RPBE ΔSCF on r²SCAN+rVV10 geometries gives a surface Ru atom (bonded to 6 Al and 4 Ru, and to 2 I and Ti of the adsorbate; 0.4 Å above the adsorbate-free surface's top heavy atom) beside intact adsorbed TiI4 on bare (110) face of RuAl (surface coverage 1.00 nm⁻²) (remark: its lab check passed, but had no case like this; partly dissociated, with a bond stretched by over 18%; its calibration, in a metal, may not carry over; at best metastable, as a reacted form is lower) a core-level Ru 3d5/2 binding energy (from the Fermi level, calibrated to one measured line) of 279.07 eV.
RPBE ΔSCF on r²SCAN+rVV10 geometries gives a surface Ru atom (bonded to H and 9 Ru, and to N of the adsorbate; level with the adsorbate-free surface's top heavy atom) beside reacted Co(CO)3(NO) (turned into C3HCoNO4 (with H from the slab, on H and Ru)) on 1 ML H(fcc)/Ru(0001) (surface coverage 0.99 nm⁻²) (remark: its lab check passed, but had no case like this; other products may be lower) a core-level Ru 3d5/2 binding energy (from the Fermi level, calibrated to one measured line) of 280.00 eV and a core-level Ru 3d5/2 binding-energy shift (relative to the substrate's own line) of 0.01 eV.